{"formula": "HfF4(100) with one added HfF4 unit", "case": "reaction Hf* + F* + HCl(g) → HfCl* + HF(g) at the added Hf atom (originally bonded to 6 F), periodic surface cell, 1.52 nm² in area", "xc": "RPBE//r²SCAN+rVV10", "remark": "not checked against measurements", "ligand-uptake reaction energy [eV]": 0.33}
{"formula": "fluorinated α-Al2O3(0001), with 10.2 F per nm²", "case": "reaction Al* + F* + H(Me2amd)(g) → Al(Me2amd)* + HF(g) (Me2amd = N,N'-dimethylacetamidinate) at a top Al atom (originally bonded to 3 F and 3 O), in a rebuilt form of the surface, 1.37 nm² cell", "xc": "rev-vdW-DF2//r²SCAN+rVV10", "remark": "not checked against measurements; the starting site has a lower form; the surface has many rebuilt forms, and lower ones may exist", "ligand-uptake reaction energy [eV]": -1.06}
{"formula": "a-HfO2 with 6.7 F/nm²", "case": "reaction Hf* + F* + SiH4(g) → HfH* + SiH3F(g) at a top Hf atom (originally bonded to 5 F and 1 O), periodic surface cell, 1.19 nm² in area", "xc": "ωB97M-V//r²SCAN+rVV10", "remark": "not checked against measurements; one patch of a glass that a learned potential made; the surface is metastable, as it has a lower form", "ligand-uptake reaction energy [eV]": 0.95}
{"formula": "β-ZrF4(-111)", "case": "reaction ZrBr* + F* + SiBr4(g) → ZrBr2* + SiFBr3(g) at a top Zr atom (originally bonded to 6 F), 1.80 nm² cell", "xc": "r²SCAN+rVV10", "remark": "not checked against measurements; a state may be metastable", "ligand-uptake reaction energy [eV]": 0.02}
{"formula": "α-AlF3(01-12) with one extra AlF3 formula unit", "case": "reaction Al* + F* + Sn(acac)2(g) → Al(acac)* + SnF(acac)(g) at the added Al atom (originally bonded to 5 F), periodic surface cell, 1.92 nm² in area", "xc": "RPBE//r²SCAN+rVV10", "remark": "not checked against measurements; a state may be metastable", "ligand-uptake reaction energy [eV]": -0.05}
{"formula": "LaF3(0001) facet", "case": "reaction LaBr* + F* + HBr(g) → LaBr2* + HF(g) at a top La atom (originally bonded to 9 F), periodic surface cell, 1.33 nm² in area", "xc": "ωB97M-V//r²SCAN+rVV10", "remark": "not checked against measurements", "ligand-uptake reaction energy [eV]": -0.28}
{"formula": "HfF4(100)", "case": "reaction Hf(acac)* + F* + Hacac(g) → Hf(acac)2* + HF(g) at a top Hf atom (originally bonded to 6 F), 1.52 nm² cell", "xc": "ωB97M-V//r²SCAN+rVV10", "remark": "not checked against measurements; a state may be metastable", "ligand-uptake reaction energy [eV]": -0.30}
{"formula": "ZnO(10-10) (wurtzite, P6_3mc, bare surface)", "case": "reaction Zn(acnac)* + Hacnac(g) → Zn(acnac)2* + H* (on O) (acnac = 4-iminopent-2-en-2-olate) at a top Zn atom (originally bonded to 3 O), periodic surface cell, 1.34 nm² in area", "xc": "RPBE//r²SCAN+rVV10", "remark": "not checked against measurements; a state may be metastable; crowded by its periodic images", "ligand-uptake reaction energy [eV]": 0.06}
{"formula": "YF3(010)", "case": "reaction Y* + F* + C2H6(g) → Y(C2H5)* + HF(g) at a top Y atom (originally bonded to 8 F), 1.66 nm² cell", "xc": "RPBE//r²SCAN+rVV10", "remark": "not checked against measurements", "ligand-uptake reaction energy [eV]": 3.16}
{"formula": "F-terminated β-Ga2O3(010) (11.6 F/nm²)", "case": "reaction Ga(HCOO)* + F* + HCOOH(g) → Ga(HCOO)2* + HF(g) at a top Ga atom (originally bonded to 3 F and 2 O), periodic surface cell, 1.37 nm² in area", "xc": "r²SCAN+rVV10", "remark": "not checked against measurements; the surface is metastable, as it has a lower form", "ligand-uptake reaction energy [eV]": -0.50}
{"formula": "fluorinated monoclinic ZrO2(-111), with 18.0 F per nm²", "case": "reaction Zr(hfac)3* + F* + Hhfac(g) → Zr(hfac)4* + HF(g) at a top Zr atom (originally bonded to already come out onto the surface, 6.4 Å from its site, and has 6 F), in a rebuilt form of the surface, 1.33 nm² cell", "xc": "rev-vdW-DF2//r²SCAN+rVV10", "remark": "not checked against measurements; crowded by its periodic images; the surface has many rebuilt forms, and lower ones may exist; the surface is metastable, as it has a lower form", "ligand-uptake reaction energy [eV]": 0.91}
{"formula": "fluorinated bixbyite In2O3(111), with 3.4 F per nm²", "case": "reaction In(NMe2)2* + F* + Ga(NMe2)3(g) → In(NMe2)3* + GaF(NMe2)2(g) at a top In atom (originally bonded to 3 O and 3 F), 1.78 nm² cell", "xc": "RPBE//r²SCAN+rVV10", "remark": "not checked against measurements; a state may be metastable", "ligand-uptake reaction energy [eV]": 1.20}